Task: estimate the LC-ωPBE-D3(BJ)/SMD//B3LYP-D4 result for the aqueous cleavage of the Si-O bond of Si(OH)2F-OSiH3 (a cluster model of SiO2) by HF2⁻ (no further explicit waters, etchant at 1 mol/L, associative path) (remark: this method missed its lab check; with so few waters the separated reactants lie too high, so the etchant seems too reactive).
Answer: Gibbs free energy of the reactant complex relative to the separated reactants at 25 °C -5.5 kJ/mol, Gibbs free energy of the first transition state (Si-F bond formation) relative to the separated reactants at 25 °C 15.9 kJ/mol, ΔGIM relative to the sum of the isolated reactants (adduct intermediate, T = 25 °C) -1.2 kJ/mol, ΔG‡ of the second TS (Si–O scission with H transfer, 25 °C) measured from the separated reactants 33.2 kJ/mol and G(product complex) − G(separated reactants) at 25 °C -14.4 kJ/mol

Task: estimate the LC-ωPBE-D3(BJ)/SMD//B3LYP-D4 result for the Si-N bond-breaking reaction in wet etching of silicon nitride by aqueous H₃PO₄ plus H₃O⁺ (cluster model Si(NH₂)(OH)₂-N(SiH₃)₂) (3 further explicit waters, etchant at 1 mol/L, its parts already together, associative path) (remark: this method missed its lab check).
Answer: Gibbs free energy of the reactant complex relative to the separated reactants at 25 °C -13.6 kJ/mol, Gibbs free energy of the first transition state (Si-O bond formation) relative to the separated reactants at 25 °C -5.7 kJ/mol, free energy of intermediate 1 (adduct) at 25 °C with respect to the separated reactants -32.4 kJ/mol, TS2 free energy vs. free reactants (2 H transfers, 25 °C) 10.3 kJ/mol, relative free energy at 25 °C of the adduct formed as the second intermediate, with the sum of the isolated reactants set to zero -25.3 kJ/mol and ΔG‡ for Si-N bond cleavage via TS3 measured from the separated reactants at 25 °C -12.5 kJ/mol

Task: estimate the LC-ωPBE-D3(BJ)/SMD//B3LYP-D4 result for the aqueous cleavage of the Zr-O bond of ZrF3-OZr(OH)3 (a cluster model of ZrO2) by acid hydrolysis with H3O⁺ (3 further explicit waters, etchant at 1 mol/L, hydrolysis) (remark: this method missed its lab check; includes the metal's uptake of water; the metal may hold too few waters; forms with a further bridge, which can be much lower, were left out).
Answer: Gibbs free energy of the reactant complex relative to the separated reactants at 25 °C -114.3 kJ/mol

Q: What does r²SCAN-D4/SMD//B3LYP-D4 give for the aqueous cleavage of the Si-O bond of Si(OH)2-O in the ring Si(OH)2O(SiH2O)3 (a cluster model of SiO2) by HO2⁻ (keeping its O-O bond) (3 further explicit waters, etchant at 1 mol/L, associative path) (remark: this method missed its lab check)?
A: The Gibbs free energy of the reactant complex relative to the separated reactants at 25 °C is -23.2 kJ/mol, the Gibbs free energy of the first transition state (Si-O bond formation) relative to the separated reactants at 25 °C is 19.9 kJ/mol, the ΔGIM relative to the sum of the isolated reactants (adduct intermediate, T = 25 °C) is 0.8 kJ/mol, the G_rel(TS2) at 25 °C (Si–O bond rupture, isolated reactants = 0) is 35.6 kJ/mol and the G(product complex) − G(separated reactants) at 25 °C is -12.2 kJ/mol.

Q: What does ωB97M-V/SMD//B3LYP-D4 give for the aqueous Zr(OH)₂F-OZr(OH)₃ + H₃PO₄ reaction (Zr–O cleavage, ZrO₂ cluster model) (3 further explicit waters, etchant at 1 mol/L, a path on which the metal first binds the new group) (remark: this method missed its lab check; includes the metal's uptake of water; the metal may hold too few waters; forms with a further bridge, which can be much lower, were left out)?
A: The Gibbs free energy of the reactant complex relative to the separated reactants at 25 °C is -91.6 kJ/mol, the Gibbs free energy of the first transition state (Zr-O bond formation) relative to the separated reactants at 25 °C is -91.4 kJ/mol, the Gibbs free energy of the first intermediate (bond intact, new non-water ligand on the metal) relative to the separated reactants at 25 °C is -133.0 kJ/mol, the Gibbs energy ΔG of transition state 2 (transfer of hydrogen) relative to the infinitely separated reactants at 25 °C is -114.6 kJ/mol, the relative free energy of the bond-intact second intermediate bearing a new non-aqua ligand on the metal (25 °C, sum of isolated reactants set to zero) is -124.9 kJ/mol and the ΔG‡ for Zr-O bond cleavage via TS3 measured from the separated reactants at 25 °C is -89.7 kJ/mol.

Task: estimate the r²SCAN-D4/SMD//B3LYP-D4 result for the aqueous oxidation of the SiH₂-Si back bond at an edge site of an H-capped Si10 cluster modelling silicon (100), by H₂O₂ with HCl (3 further explicit waters, etchant at 1 mol/L, its parts already together, one-step oxidation) (remark: this method missed its lab check).
Answer: Gibbs free energy of the reactant complex relative to the separated reactants at 25 °C 31.7 kJ/mol, transition-state Gibbs free energy relative to separated reactants, formation of 2 Si-O bonds with Si-Si and O-O cleavage and 2 H transfers at 25 °C 102.2 kJ/mol and G(product complex) − G(separated reactants) at 25 °C -434.5 kJ/mol

Q: What does LC-ωPBE-D3(BJ)/SMD//B3LYP-D4 give for the aqueous cleavage of the Ge-H bond of GeH2(GeH3)-H (a cluster model of germanium) by F⁻ with NH4⁺ (3 further explicit waters, etchant at 1 mol/L, its parts already together, direct path with no adduct) (remark: this method missed its lab check)?
A: The Gibbs free energy of the reactant complex relative to the separated reactants at 25 °C is 27.6 kJ/mol, the ΔG(separated reactants → TS) at 25 °C for Ge–H rupture accompanied by Ge–F formation and H transfer is 153.0 kJ/mol and the G(product complex) − G(separated reactants) at 25 °C is 50.4 kJ/mol.

Task: estimate the PBE0-D3(BJ)/SMD//B3LYP-D4 result for the aqueous oxidation of the Ge-Ge bond of Ge(OH)3-GeH3 (a cluster model of germanium) by H2O2 with NH3 (3 further explicit waters, etchant at 1 mol/L, its parts already together, multistep oxidation) (remark: this method missed its lab check).
Answer: Gibbs free energy of the reactant complex relative to the separated reactants at 25 °C 19.0 kJ/mol, Gibbs energy of activation for TS1 measured from the separated reactants (Ge-O formation and H transfer, 25 °C) 41.8 kJ/mol, ΔGIM relative to the sum of the isolated reactants (adduct intermediate, T = 25 °C) 38.4 kJ/mol, G(TS2) − G(separated reactants) at 25 °C (TS2: Ge–O formation, Ge–Ge and O–O cleavage, 2 H transfers) 87.4 kJ/mol and G(product complex) − G(separated reactants) at 25 °C -328.1 kJ/mol

Q: What does ωB97M-V/SMD//B3LYP-D4 give for the aqueous-phase F⁻ attack that cleaves the Si–N bond of the SiN_x model cluster SiF₃-N(SiH₃)₂ (6 further explicit waters, etchant at 1 mol/L, associative path) (remark: this method missed its lab check)?
A: The Gibbs free energy of the reactant complex relative to the separated reactants at 25 °C is 10.9 kJ/mol, the free energy of intermediate 1 (adduct) at 25 °C with respect to the separated reactants is -38.2 kJ/mol, the Gibbs free energy change ΔG on going from the separated reactants to the second TS (Si–O bond formation) at 25 °C is -15.1 kJ/mol, the relative free energy at 25 °C of the adduct formed as the second intermediate, with the sum of the isolated reactants set to zero is -31.7 kJ/mol, the free energy at 25 °C of the third activated complex (2 hydrogen transfers) with the separated reactants taken as zero is 10.8 kJ/mol and the ΔG(separated reactants → adduct IM3) at 25 °C is -41.8 kJ/mol.

Task: estimate the ωB97M-V/SMD//B3LYP-D4 result for the aqueous-phase F⁻ attack that cleaves the Si–N bond of the SiN_x model cluster SiF₃-NHSi(OH)₃ (3 further explicit waters, etchant at 1 mol/L, associative path) (remark: this method missed its lab check).
Answer: Gibbs free energy of the reactant complex relative to the separated reactants at 25 °C 11.2 kJ/mol, Gibbs free energy of the first transition state (Si-F bond formation) relative to the separated reactants at 25 °C 16.3 kJ/mol, free energy of intermediate 1 (adduct) at 25 °C with respect to the separated reactants -38.5 kJ/mol, Gibbs free energy change ΔG on going from the separated reactants to the second TS (Si–O bond formation) at 25 °C -2.8 kJ/mol, relative free energy at 25 °C of the adduct formed as the second intermediate, with the sum of the isolated reactants set to zero -7.3 kJ/mol and free energy at 25 °C of the third activated complex (2 hydrogen transfers) with the separated reactants taken as zero 13.0 kJ/mol

Q: What does PBE0-D3(BJ)/SMD//B3LYP-D4 give for H₃PO₄-mediated hydrolytic Ge–Ge scission of Ge(GeH₃)₂(OH)-GeH₃, a cluster model for germanium, in water (3 further explicit waters, etchant at 1 mol/L, direct path with no adduct) (remark: this method missed its lab check)?
A: The Gibbs free energy of the reactant complex relative to the separated reactants at 25 °C is 16.8 kJ/mol, the first-TS Gibbs energy measured from the separated reactants, Ge-O forms, Ge-Ge breaks and 2 H transfers, 25 °C is 141.3 kJ/mol, the G(intermediate) − G(separated reactants) at 25 °C (bond broken, new group on the center) is 133.3 kJ/mol and the G(product complex) − G(separated reactants) at 25 °C is 21.6 kJ/mol.

Q: What does r²SCAN-D4/SMD//B3LYP-D4 give for the aqueous AlF₂(H₂O)-OAl(OH)₂(H₂O) + HF + H₃O⁺ reaction (Al–O cleavage, Al₂O₃ cluster model) (3 further explicit waters, etchant at 1 mol/L, its parts already together, a path on which the metal first binds the new group) (remark: this method missed its lab check; includes the metal's uptake of water; the metal may hold too few waters; forms with a further bridge, which can be much lower, were left out)?
A: The Gibbs free energy of the reactant complex relative to the separated reactants at 25 °C is -74.2 kJ/mol, the Gibbs free energy of the first transition state (Al-F bond formation) relative to the separated reactants at 25 °C is -59.5 kJ/mol, the ΔG(INT) relative to isolated reactants (bond unbroken, new metal-bound group other than H₂O, T = 25 °C) is -103.4 kJ/mol, the G_rel(TS2) at 25 °C (Al–O bond rupture, isolated reactants = 0) is -61.4 kJ/mol and the G(product complex) − G(separated reactants) at 25 °C is -71.8 kJ/mol.

Task: estimate the LC-ωPBE-D3(BJ)/SMD//B3LYP-D4 result for the aqueous cleavage of the Si-N bond of Si(CH2SiH3)(OH)2-NHSiH3 (a cluster model of SiCN) by H3PO4 with H3O⁺ (3 further explicit waters, etchant at 1 mol/L, its parts already together, associative path) (remark: this method missed its lab check).
Answer: Gibbs free energy of the reactant complex relative to the separated reactants at 25 °C 9.9 kJ/mol, Gibbs free energy of the first transition state (Si-O bond formation) relative to the separated reactants at 25 °C 43.7 kJ/mol, ΔGIM relative to the sum of the isolated reactants (adduct intermediate, T = 25 °C) 10.8 kJ/mol and G(product complex) − G(separated reactants) at 25 °C -53.0 kJ/mol

Q: What does r²SCAN-D4/SMD//B3LYP-D4 give for Si–N bond rupture upon HF attack on the silicon nitride model compound Si(OH)₃-NH₂ in aqueous media (1 further explicit water, etchant at 1 mol/L, associative path) (remark: this method missed its lab check)?
A: The Gibbs free energy of the reactant complex relative to the separated reactants at 25 °C is -3.3 kJ/mol, the Gibbs free energy of the first transition state (Si-F bond formation) relative to the separated reactants at 25 °C is 19.2 kJ/mol, the ΔGIM relative to the sum of the isolated reactants (adduct intermediate, T = 25 °C) is -57.3 kJ/mol, the G_rel(TS2) at 25 °C (Si–N bond rupture, isolated reactants = 0) is -39.9 kJ/mol and the G(product complex) − G(separated reactants) at 25 °C is -61.7 kJ/mol.

Task: estimate the ωB97M-V/SMD//B3LYP-D4 result for the aqueous Si(OH)₂F-OSi(OH)₃ + H₃PO₄ reaction (Si–O cleavage, SiO₂ cluster model) (no further explicit waters, etchant at 1 mol/L, associative path) (remark: this method missed its lab check).
Answer: Gibbs free energy of the reactant complex relative to the separated reactants at 25 °C 1.6 kJ/mol, Gibbs free energy of the first transition state (Si-O bond formation) relative to the separated reactants at 25 °C 27.2 kJ/mol, free energy of intermediate 1 (adduct) at 25 °C with respect to the separated reactants 20.7 kJ/mol, Gibbs energy ΔG of transition state 2 (transfer of hydrogen) relative to the infinitely separated reactants at 25 °C 61.0 kJ/mol, relative free energy at 25 °C of the adduct formed as the second intermediate, with the sum of the isolated reactants set to zero 51.4 kJ/mol and ΔG‡ for Si-O bond cleavage via TS3 measured from the separated reactants at 25 °C 53.6 kJ/mol

Q: What does r²SCAN-D4/SMD//B3LYP-D4 give for the wet-etch step in which aqueous HF₂⁻ breaks the Si-O bond of the SiO₂ cluster model SiF₃-OSi(OH)₃ (2 further explicit waters, etchant at 1 mol/L, associative path) (remark: this method missed its lab check)?
A: The Gibbs free energy of the reactant complex relative to the separated reactants at 25 °C is -7.5 kJ/mol, the free energy of intermediate 1 (adduct) at 25 °C with respect to the separated reactants is -35.9 kJ/mol, the free energy of the second transition state (Si–F bond formation and hydrogen transfer) with respect to the isolated reactants at 25 °C is -9.6 kJ/mol, the relative free energy at 25 °C of the adduct formed as the second intermediate, with the sum of the isolated reactants set to zero is -30.3 kJ/mol, the ΔG(separated reactants → adduct IM3) at 25 °C is -45.2 kJ/mol and the fourth transition-state free energy with respect to infinitely separated reactants (silicon–oxygen bond cleavage, 25 °C) is -28.2 kJ/mol.

Q: What does ωB97M-V/SMD//B3LYP-D4 give for the aqueous oxidation of the Si-Si bond of SiH(SiH3)(OH)-SiH3 (a cluster model of silicon) by H2O2 with NH3 (3 further explicit waters, etchant at 1 mol/L, its parts already together, multistep oxidation) (remark: this method missed its lab check)?
A: The Gibbs free energy of the reactant complex relative to the separated reactants at 25 °C is 21.8 kJ/mol, the Gibbs energy of activation for TS1 measured from the separated reactants (Si-O formation and H transfer, 25 °C) is 38.1 kJ/mol, the ΔGIM relative to the sum of the isolated reactants (adduct intermediate, T = 25 °C) is 26.2 kJ/mol, the TS2 free energy relative to the sum of the isolated reactants (Si-O forms as Si-Si and O-O break with H transfer, T = 25 °C) is 48.5 kJ/mol and the G(product complex) − G(separated reactants) at 25 °C is -506.7 kJ/mol.

Q: What does r²SCAN-D4/SMD//B3LYP-D4 give for Sc-O bond breaking by H₂O₂(aq), without O-O scission, in Sc₂O₃ modeled as a Sc(OH)₂(H₂O)-OSc(OH)₂(H₂O) cluster (3 further explicit waters, etchant at 1 mol/L, a path on which the metal first binds the new group) (remark: this method missed its lab check; includes the metal's uptake of water; the metal may hold too few waters; forms with a further bridge, which can be much lower, were left out)?
A: The Gibbs free energy of the reactant complex relative to the separated reactants at 25 °C is -74.7 kJ/mol, the Gibbs free energy of the first transition state (Sc-O bond formation) relative to the separated reactants at 25 °C is -58.8 kJ/mol, the Gibbs free energy of the first intermediate (bond intact, new non-water ligand on the metal) relative to the separated reactants at 25 °C is -77.3 kJ/mol, the relative free energy of the bond-intact second intermediate bearing a new non-aqua ligand on the metal (25 °C, sum of isolated reactants set to zero) is -93.5 kJ/mol, the ΔG‡ for Sc-O bond cleavage via TS3 measured from the separated reactants at 25 °C is -60.3 kJ/mol and the G(product complex) − G(separated reactants) at 25 °C is -75.0 kJ/mol.

Q: What does r²SCAN-D4/SMD//B3LYP-D4 give for the Si-Si bond oxidation of SiH₃-SiH₃ (silicon cluster model) by HO₂⁻ in aqueous solution (2 further explicit waters, etchant at 1 mol/L, multistep oxidation) (remark: this method missed its lab check)?
A: The Gibbs free energy of the reactant complex relative to the separated reactants at 25 °C is 28.2 kJ/mol, the Gibbs free energy of the first transition state (Si-O bond formation) relative to the separated reactants at 25 °C is 29.3 kJ/mol, the ΔG of the pre-cleavage intermediate measured from the separated reactants at 25 °C is 24.0 kJ/mol, the Gibbs free energy of TS2 (Si–O bond formation, Si–Si and O–O bond cleavage) relative to the separated reactants at 25 °C is 19.7 kJ/mol and the G(product complex) − G(separated reactants) at 25 °C is -491.7 kJ/mol.

Task: estimate the ωB97M-V/C-PCM//B3LYP-D4 result for H₃O⁺ attack on Si(SiH₃)₃-SiH₃ (a molecular model of silicon) in water with hydrolysis of the Si–Si bond (3 further explicit waters, etchant at 1 mol/L, dissociative path) (remark: this method missed its lab check; probably too high, as the hydronium must stay beside the bond).
Answer: Gibbs free energy of the reactant complex relative to the separated reactants at 25 °C 46.7 kJ/mol, Gibbs energy of the first transition state relative to the separated reactants (Si-Si breaks and 2 H transfers, 25 °C) 207.9 kJ/mol, Gibbs energy of the reaction intermediate referenced to the infinitely separated reactants (after bond scission, with no group in its place, 25 °C) 159.5 kJ/mol, free energy of the second transition state (Si–O bond formation and hydrogen transfer) with respect to the isolated reactants at 25 °C 173.2 kJ/mol and G(product complex) − G(separated reactants) at 25 °C 12.1 kJ/mol

Q: What does ωB97M-V/SMD//B3LYP-D4 give for the aqueous oxidation of the Si-Si bond of SiH(OH)-SiH2 in the ring SiH(OH)(SiH2)5 (a cluster model of amorphous silicon) by peracetic acid (3 further explicit waters, etchant at 1 mol/L, multistep oxidation) (remark: this method missed its lab check)?
A: The Gibbs free energy of the reactant complex relative to the separated reactants at 25 °C is 17.9 kJ/mol, the ΔGIM relative to the sum of the isolated reactants (adduct intermediate, T = 25 °C) is 64.9 kJ/mol, the Gibbs free energy of TS2 (Si–O bond formation, Si–Si and O–O bond cleavage) relative to the separated reactants at 25 °C is 77.4 kJ/mol and the G(product complex) − G(separated reactants) at 25 °C is -503.0 kJ/mol.

Q: What does PBE0-D3(BJ)/SMD//B3LYP-D4 give for the aqueous cleavage of the Si-C bond of Si(OSiH3)(OH)2-CH3 (a cluster model of a low-k organosilicate) by HF with H3O⁺ (3 further explicit waters, etchant at 1 mol/L, its parts already together, associative path) (remark: this method missed its lab check)?
A: The Gibbs free energy of the reactant complex relative to the separated reactants at 25 °C is 21.0 kJ/mol, the Gibbs energy of activation for TS1 measured from the separated reactants (Si-F formation and H transfer, 25 °C) is 55.2 kJ/mol, the ΔGIM relative to the sum of the isolated reactants (adduct intermediate, T = 25 °C) is 30.0 kJ/mol, the Gibbs free energy of TS2 (Si–C bond cleavage with 2 H transfers) relative to the separated reactants at 25 °C is 158.7 kJ/mol and the G(product complex) − G(separated reactants) at 25 °C is -77.5 kJ/mol.

Task: estimate the DLPNO-CCSD(T)/CBS//B3LYP-D4 plus ωB97M-V/SMD solvation result for the wet-etch step in which aqueous OH⁻ breaks the In-As bond of the InAs cluster model In(OH)₂(H₂O)-AsH₂ (1 further explicit water, etchant at 1 mol/L, hydrolysis) (remark: this method missed its lab check; includes the metal's uptake of water; the metal may hold too few waters; with so few waters the separated reactants lie too high, so the etchant seems too reactive).
Answer: Gibbs free energy of the reactant complex relative to the separated reactants at 25 °C -53.5 kJ/mol, relative Gibbs free energy of TS1 vs. separated reactants (In–As cleavage, 25 °C) 53.2 kJ/mol, intermediate Gibbs energy measured from the separated reactants, with the bond broken and no new group other than water on the metal, 25 °C 43.7 kJ/mol, Gibbs energy ΔG of transition state 2 (transfer of hydrogen) relative to the infinitely separated reactants at 25 °C 54.5 kJ/mol and G(product complex) − G(separated reactants) at 25 °C -10.0 kJ/mol

Task: estimate the r²SCAN-D4/SMD//B3LYP-D4 result for the aqueous reaction of HF with B(OH)₂-OSi(OH)₃ (a model cluster for borosilicate glass) that breaks the B–O bond (4 further explicit waters, etchant at 1 mol/L, associative path) (remark: this method missed its lab check).
Answer: Gibbs free energy of the reactant complex relative to the separated reactants at 25 °C 7.9 kJ/mol, Gibbs free energy of the first transition state (B-F bond formation) relative to the separated reactants at 25 °C 38.7 kJ/mol, free energy of intermediate 1 (adduct) at 25 °C with respect to the separated reactants 10.0 kJ/mol, Gibbs energy ΔG of transition state 2 (transfer of hydrogen) relative to the infinitely separated reactants at 25 °C 22.4 kJ/mol, relative free energy at 25 °C of the adduct formed as the second intermediate, with the sum of the isolated reactants set to zero 25.0 kJ/mol and ΔG‡ for B-O bond cleavage via TS3 measured from the separated reactants at 25 °C 33.3 kJ/mol